Computed values

Crystal; Symmetry; System; Functional; Remark; Result
Hg1 Te2 Zn1; P-4m2; (110) biaxial strain, ε∥ = +3%, ε⊥ = 0; PBE; -; "E(ε) − E(0) 13.84 meV per atom; avg. in-plane stress (+ = tension) 2.161 GPa"
Pb2SnTiO6; P4mm; -3% biaxial strain in the (001) plane; PBEsol; -; "E(ε) − E(0) 12.60 meV per atom; avg. in-plane stress (+ = tension) -2.786 GPa"
Ge1 O6 Si2; C222; ε_[100] = +1.6%, uniaxial; PET-OMat-S (machine-learned potential); -; "E(ε) − E(0) 1.439 meV per atom; σ (uniaxial, tension positive) 1.935 GPa"
C1 Ge5; P-62m; +1% biaxial strain parallel to (0001); PET-MAD-S 1.6 (machine-learned potential); -; "E(ε) − E(0) 2.428 meV per atom; avg. in-plane stress (+ = tension) 2.044 GPa"
Co2 Ge1 Pt2 Si3; Pm; (001) biaxial strain, ε∥ = +2.4%, ε⊥ = 0; PBEsol; doubtful; E(ε) − E(0) 20.81 meV per atom
α-Zn3P2; P42/nmc; +3% biaxial strain in the (100) plane; PBEsol; -; "E(ε) − E(0) 14.07 meV per atom; avg. in-plane stress (+ = tension) 4.324 GPa"
MoWO6; Amm2; +1.6% biaxial strain in the (001) plane; PBE; -; "E(ε) − E(0) 6.190 meV per atom; avg. in-plane stress (+ = tension) 4.273 GPa"
Al3 N1 P1 Sb1; Cm; ε_[100] = +1.5%, uniaxial; PET-MAD-S 1.6 (machine-learned potential); -; "E(ε) − E(0) 2.046 meV per atom; σ (uniaxial, tension positive) 2.351 GPa"
cubic Cs3Sb; Fm-3m; -2.4% uniaxial strain along [110]; PET-OMAD-S (machine-learned potential); -; "E(ε) − E(0) -1.335 meV per atom; σ (uniaxial, tension positive) -0.034 GPa"
Ag3 K2 Na3 Se4; Cm; +2% biaxial strain parallel to (001); PET-OMat-S+D3(BJ) (machine-learned potential); -; "E(ε) − E(0) 3.084 meV per atom; avg. in-plane stress (+ = tension) 0.901 GPa"
selenium (Se); P3_121; shear strain of +1.5% between the [11-20] and [1-100] directions; PBE+D3; -; "E(ε) − E(0) 0.174 meV per atom; shearing stress 0.145 GPa"
Br1 Cs1 I2 Sn1; P4/mmm; +0.8% biaxial strain parallel to (001); MACE-MPA-0+D3(BJ) (machine-learned potential); -; "E(ε) − E(0) 0.798 meV per atom; avg. in-plane stress (+ = tension) 0.349 GPa"
C1 La1 Lu1 O1; R3m; ε_[0001] = +3%, uniaxial; r2SCAN; -; "E(ε) − E(0) 7.585 meV per atom; σ (uniaxial, tension positive) 5.117 GPa"
Al1 Ga2 In1 Sb4; R3m; +1.5% biaxial strain parallel to (0001); r2SCAN; -; "E(ε) − E(0) 4.566 meV per atom; avg. in-plane stress (+ = tension) 1.572 GPa"
monoclinic lithium sulfate; -; ε_[010] = -1.5%, uniaxial; PBEsol; -; "E(ε) − E(0) 0.439 meV per atom; σ (uniaxial, tension positive) -0.764 GPa"
Co3 La2; Cmce; ε_[100] = +2%, uniaxial; MACE-MPA-0 (machine-learned potential); -; "E(ε) − E(0) 0.782 meV per atom; σ (uniaxial, tension positive) 0.627 GPa"
molybdenum disulfide (MoS2); -; sheet, +1.6% in-plane uniaxial strain perpendicular to the shortest lattice vector, other dimensions fixed; non-SCC DFTB+LJ (tight binding); -; "E(ε) − E(0) 3.844 meV per atom; uniaxial stress as force per unit width (positive for tension) 2.461 N/m"
germanium selenide (GeSe); -; sheet, biaxial strain ε∥ = +1.5%; PBEsol; -; "E(ε) − E(0) 3.228 meV per atom; average in-plane stress σ2D (+ tensile, − compressive) 0.962 N/m"
Hf1 S4 Zr1; -; sheet, in-plane uniaxial ε = +1%, ⊥ shortest lattice translation; PET-OMAD-S (machine-learned potential); -; "E(ε) − E(0) 0.819 meV per atom; uniaxial stress as force per unit width (positive for tension) 0.693 N/m"
Ba1 O6 Sr1 Ti2; P4/mmm; -1% biaxial strain parallel to (001); PET-OMat-S (machine-learned potential); -; "E(ε) − E(0) 2.648 meV per atom; avg. in-plane stress (+ = tension) -3.428 GPa"
Al1 As1 Ga1 Sb1; Pmm2; -3% biaxial strain parallel to (001); LDA; -; "E(ε) − E(0) 15.45 meV per atom; avg. in-plane stress (+ = tension) -3.419 GPa"
S8 Ti3 Zr1; C222; -0.5% biaxial strain parallel to (001); MACE-MPA-0 (machine-learned potential); -; "E(ε) − E(0) 0.212 meV per atom; avg. in-plane stress (+ = tension) -0.323 GPa"
Fe2 Mn1; Cmmm; +1% biaxial strain parallel to (001); MEAM (force field); -; "E(ε) − E(0) 2.258 meV per atom; avg. in-plane stress (+ = tension) 2.972 GPa"
Al1 In1 P1 Sb1; Pmm2; +2% biaxial strain parallel to (001); PBE; -; "E(ε) − E(0) 5.252 meV per atom; avg. in-plane stress (+ = tension) 1.573 GPa"